When a Ru atom (bonded to 7 C, and to 2 Al of the surface) of intact adsorbed tricarbonyl(1,3-cyclohexadiene)ruthenium on clean (110) surface of RuAl (surface concentration Γ = 1.00 nm⁻²) is calculated with r²SCAN ΔSCF on r²SCAN+rVV10 geometries (remark: its lab check passed, but had no case like this; less sure for a transition metal in a compound), the Ru 3d5/2 core-level shift with respect to the substrate line is 1.61 eV, the Ru 3d5/2 XPS shift due to initial-state effects, measured from the substrate's own peak is 1.37 eV and the ΔBE_final(Ru 3d5/2) vs. substrate peak is 0.24 eV.